Formula & System & Theory & Remark & non-dissociative adsorption energy (negative if bound) [eV] \\
\hline
amorphous SiO$_2$ with 4.1 OH per 100 Å² of surface & bis(tert-butylimido)bis(dimethylamido)molybdenum adsorbed on a full inhibitor layer of acetic acid (bound by AcOH + OH* → C2H3O2* + H2O; 3.4 per nm²), less one molecule per cell,, 1.45 nm² supercell & HSE06-D3(BJ)//r2SCAN+rVV10 & not checked against measurements; one patch of a glass that a learned potential made; the slab has a lower form & -1.03 \\